Computed values

## Cr3Si-type Nb3Sb
r²SCAN results
shear modulus: 87 GPa
Young's modulus: 225 GPa